Computed values

crystal; symmetry; system; method; wavenumber of the lowest-lying q = 0 optical phonon computed with an ML potential (negative for an unstable mode) [cm⁻¹]; ML-potential frequency of the top Gamma-point phonon excluding the LO shift [cm⁻¹]; minimum phonon frequency over cell-doubling q-points with a machine-learned interatomic potential (negative values denote imaginary frequencies) [cm⁻¹]; most negative phonon frequency (MLIP, 0 if no imaginary modes) [cm⁻¹]; phonon ω_max (MLIP) [cm⁻¹]; first moment of the normalised phonon DOS from a machine-learned potential [cm⁻¹]
Na2LiBeF5; #129; element: Li; a learned potential, harmonic, on a structure that the potential relaxed and DFT didn't; 89; 871; 53; 0; 949; 330